reaction Si<sub>2</sub>H<sub>6</sub>* → SiH<sub>3</sub>SiH<sub>2</sub>* + H* on Ni-terminated δ-Ni<sub>2</sub>Si(100) (axes b < a < c) precovered with 2.9 CH<sub>2</sub>CHCH<sub>2</sub> per nm², 1.05 nm² cell
functional: harmonic transition-state theory on optB88-vdW//rev-vdW-DF2
remark: the same calculation in rev-vdW-DF2 missed its lab check on clean surfaces' barriers; the layer rearranges into a higher form than its reference, and a lower one may exist; an adsorbate has partly split
base-10 logarithm of the per-site reverse rate constant in s⁻¹ at 300 °C and unit coverages: 11.0

gaseous Ru(C4H6)(CO), name: (butadiene)(carbonyl)ruthenium
functional: G0W0@ωB97X-D3(BJ)//ωB97X-D3(BJ)
remark: not checked against measurements
ionization energy of occupied level 7, counted from the highest, degenerate levels grouped: 13.4 eV
ionization energy of occupied level 8, counted from the highest, degenerate levels grouped: 13.9 eV
ionization energy of occupied level 9, counted from the highest, degenerate levels grouped: 14.6 eV
ionization energy of occupied level 10, counted from the highest, degenerate levels grouped: 15.1 eV
ionization energy of occupied level 11, counted from the highest, degenerate levels grouped: 16.9 eV
ionization energy of occupied level 12, counted from the highest, degenerate levels grouped: 17.8 eV

bare Nb(110) substrate, ordered monolayer of the thiol C6H6S (R-SH → RS* + ½ H2, R = phenyl), 5.21 molecules per nm², 2 per cell
functional: rev-vdW-DF2
remark: this kind of calculation missed its lab check; such tilts were far too large
avg. tail tilt vs. surface normal: 12.5 deg

amorphous gallium-zinc oxide (1:5 Ga:Zn), O atom (bonded to 4 Zn at 1.93 to 2.04 Å), defect-free, quenched sample 5
functional: HSE06 on r2SCAN geometries
remark: such values missed their lab check; a learned potential made the glass
¹⁷O quadrupole coupling constant (C_Q): 1.76 MHz

fragmentation of surface-bound CHCHCH into C<sub>2</sub>H<sub>2</sub> and CH adsorbates on NiSi(010) (Ni and Si in the terminating layer, unit cell edges b < a < c)
functional: RPBE//rev-vdW-DF2
remark: the barrier may be too low, as DFT didn't follow the whole path
activation energy (E<sub>a</sub>) relative to the adsorbed reactant state: 0.97 eV

amorphous indium-zinc oxide (1:2 In:Zn), O atom (bonded to 1 In and 3 Zn; 3.22 Å from the defect) at an O vacancy (charge 0; the missing O was bonded to 2 In and 2 Zn; nearest metals Zn at 1.7 Å, In at 2.1 Å, In at 2.1 Å, Zn at 2.7 Å and Zn at 3.3 Å)
functional: r²SCAN
remark: such values missed their lab check; a learned potential made the glass; it may ionize in a larger cell
¹⁷O quadrupole coupling constant (C_Q): 2.21 MHz
EFG asymmetry parameter η: 0.45

rearranged form of bare monoclinic HfO2(001), one impact of a neutral 25 eV Ar atom, incident along the normal, aimed at a point 0.1 Å from the highest Hf atom, on a line that passes 1.72 Å from O at the top and 0.10 Å from Hf 0.9 Å below the top, slab at 0 K
functional: r2SCAN molecular dynamics
remark: one trajectory, not a mean
total kinetic energy of the atoms remaining at the end of the 297 fs trajectory: 5.67 eV
potential-energy increase ΔE<sub>p</sub> in the final frame, at 297 fs: 5.73 eV
energy transferred to the surrounding solid, modelled by damping, over the full 297 fs trajectory: 1.89 eV

the reaction SiCl4* → SiCl3* + Cl* on Si-terminated PtSi(011) (axes b < a < c) precovered with 17.7 Pt per nm², 1.58 nm² cell
functional: optB88-vdW//rev-vdW-DF2
remark: the same calculation in rev-vdW-DF2 missed its lab check on clean surfaces' barriers; the saddle is mainly another motion than the bond's breaking; it binds differently on the clean surface
transition-state energy relative to that on the clean surface, both referenced to the gas phase: -0.52 eV